m-HfO₂ with 1 Cu, 1 F and 1 H added and 1 O removed (q = +1, structure 091560)
functional: PBEsol
E − E_initial: -1.80 eV

SiC: 4H-SiC with 1 B, 2 C and 1 N added, and 1 Si removed, in charge state +1, structure a08266
functional: PBEsol
E − E_initial: 0.01 eV

In2O3: In2O3 with 1 F and 2 H added, structure 0c3bb5
functional: PBEsol
E − E_initial: -0.01 eV

Si: the Si(001) surface with 2 Ge, 1 Si and 2 H added, structure 51c585
functional: r2SCAN
E − E_initial: -0.27 eV

SiO2: α-quartz with 1 F and 2 H added, in charge state −1, structure 5166e2
functional: r2SCAN
E − E_initial: -2.04 eV